compound	functional	result
gas-phase ligand-exchange reaction HfF₄ + BBr₃ → HfBrF₃ + BBr₂F	ωB97X-D3(BJ)	Hf-F distance (reacting bond in the first reactant) 1.90 Å; Hf-F Mayer bond order (reacting bond in the first reactant) 0.98; Hirshfeld charge on the Hf in the first reactant 1.07 e; B-Br distance (reacting bond in the second reactant) 1.89 Å; B-Br Mayer bond order (reacting bond in the second reactant) 1.38; Hirshfeld charge on the B in the second reactant 0.09 e
the gas-phase protolysis Hf(OH)2F2 + H2O → Hf(OH)3F + HF	ωB97X-D3(BJ)	Hf-F distance (reacting bond in the first reactant) 1.92 Å; Hf-F Mayer bond order (reacting bond in the first reactant) 0.94; Hirshfeld charge on the Hf in the first reactant 0.96 e; H-O distance (reacting bond in the second reactant) 0.96 Å; H-O Mayer bond order (reacting bond in the second reactant) 1.00